When Mo9Nb3S6As2Se16 (Cm, No. 8) (two solute atoms far from each other) is calculated with DFT-PBEsol, the density of states within about 0.4 eV of the Fermi level is 0.440 states/eV per atom.
We ran r2SCAN+rVV10 on the neutral Se_i defect in Cr4GeSe8 (F-43m, No. 216) (periodic cell with 26 atoms) and found that its density of states within about 0.4 eV of the Fermi level is 0.179 states/eV per atom, its spin polarisation near the Fermi level is 39.34 %, its net spin moment of the cell is 22.16 μB and its largest spin moment on one atom is 3.000 μB.
We ran rev-vdW-DF2 on NbMo2TiTe4Se4 (Pm, No. 6) and found that its density of states within about 0.4 eV of the Fermi level is 0.644 states/eV per atom and its energy of mixing from TiMo2NbSe8 and TiMo2NbTe8 in the Pmm2 structure is -0.566 meV/atom.
We ran HSEsol on the neutral v_Mo defect in Pd6MoTi (Pmm2, No. 25) (periodic cell with 32 atoms) and found that its density of states within about 0.4 eV of the Fermi level is 0.455 states/eV per atom.
When the neutral O_i defect in W3VTa2 (P4/mmm, No. 123) (periodic cell with 24 atoms) is calculated with optB88-vdW, the density of states within about 0.4 eV of the Fermi level is 0.604 states/eV per atom.
We ran HSE06+D3(BJ) on Sb3Se4 (R-3m, No. 166) and found that its density of states within about 0.4 eV of the Fermi level is 0.340 states/eV per atom.
We ran LAK on YCu2Si2 (Fmmm) and found that its density of states within about 0.4 eV of the Fermi level is 0.210 states/eV per atom.
When Co7Hf4Ge6 (Im-3m, No. 229) is calculated with DFT-r2SCAN, the density of states within about 0.4 eV of the Fermi level is 0.488 states/eV per atom.